DFT results

Crystal	Symmetry	System	Theory	Relative coherence contribution to the lattice thermal conductivity at room temperature (BTE, machine-learned potential, mass of one element modified) [%]	Four-phonon scattering fraction for heat-carrying phonons at room temperature (BTE, MLIP, one element's mass changed) [%]	κ-weighted median phonon MFP at room temperature with mass substitution on one element (Boltzmann transport, ML force field) [nm]	a-axis lattice thermal conductivity at room temperature (BTE, machine-learned potential, atomic mass of one element modified) [W/(m·K)]	Lattice thermal conductivity along the b axis at room temperature from the Boltzmann transport equation using a machine-learning potential with the atomic mass of one element changed [W/(m·K)]	Lattice thermal conductivity along the c axis at room temperature (BTE, machine-learning potential) with the atomic mass of one element changed [W/(m·K)]
tetragonal Cu2MgSnTe4	#121	temperature: 300, mass of: Mg, mass: 65.4	Boltzmann equation in PET-MAD, on a structure that the potential relaxed and DFT didn't, with Mg's mass set to 65.4	1.21	16.2	97.9	6.98	6.98	5.94